First-principles data

Within r2SCAN, La₃Ag₂Sn₄ in No. 12 is found to have an absorption cross section per particle volume (C_abs/V) for a small sphere immersed in water, 400 to 700 nm of 13 μm²/μm³ and an absorption cross section per particle volume (C_abs/V) for a small sphere immersed in water, 700 to 1350 nm of 5.4 μm²/μm³.
Sr2PtCu2 in Immm was studied in r2SCAN, where its DOS at E_F with SOC equals 0.49 per eV per atom.
Within r²SCAN+rVV10, C₈H₃BrS₃ in No. 14 is found to have an average volume per atom of 14.3 A^3/atom.
C12H12HoNaO12 in C2221 was studied in r²SCAN+rVV10, where its m*_e (∥ layers) equals 2.4 m_e, its DOS effective mass m_d* of the conduction band equals 3.1 m_e, its conduction-band effective DOS at 300 K equals 1.4e+20 cm⁻³, its ΔE to next CB equals 0.51 eV, its hole effective mass equals 3.0 m_e and its hole eff. mass (in-plane) equals 2.0 m_e.
LaZr₉O₂₀ in No. 1 was studied in r2SCAN, where its effective DOS N_v (T = 300 K) equals 6.9e+20 cm⁻³, its VB1–VB2 splitting in the spin channel of the VBM equals 0.09 eV and its energy offset to the valence-band maximum of the other spin channel equals 0.02 eV.
ordered Mg₀.₅Zn₂.₅Pt in No. 71 was studied in r2SCAN, where its average volume per atom equals 16.2 A^3/atom.
Within r2SCAN, NaAgCaF₄ in No. 74 is found to have a formation energy from the elements of -2.91 eV atom⁻¹.
Ag6SeS2 in C2/m was studied in r2SCAN (remark: elastically unstable), where its calculated density equals 6.22 g/cm^3.
RbInO in C2/m was studied in r²SCAN+rVV10, where its principal EFG component V_zz at the Rb site equals -4.40 ×10²¹ V/m², its EFG asymmetry (Rb) equals 0.90, its magnitude of C_Q(Rb) equals 14.2 MHz, its highest Rb NQR frequency equals 7.99 MHz, its principal EFG component V_zz at the In site equals -20.5 ×10²¹ V/m² and its EFG asymmetry (In) equals 0.35.
Within r2SCAN, CaNi₆As₄ in No. 187 is found to have a shear modulus G of 55.2 GPa, a Young's modulus of 147 GPa, a Poisson coefficient of 0.33, a calculated density of 7.64 g/cm^3, a bulk modulus −V(∂P/∂V) of 147 GPa and a universal anisotropy of 0.02.
Within r2SCAN, NbIrIn in No. 189 is found to have a R(450 nm) of 54 %, a R(550 nm) of 58 %, a R(633 nm) of 57 % and a R(650 nm) of 56 %.
Within r2SCAN, ZrRh₄Al₅ in No. 123 is found to have a principal EFG component V_zz at the Zr site of 3.91 ×10²¹ V/m², an EFG asymmetry (Zr) of 0.00, a magnitude of C_Q(Zr) of 16.6 MHz and a highest Zr NQR frequency of 4.99 MHz.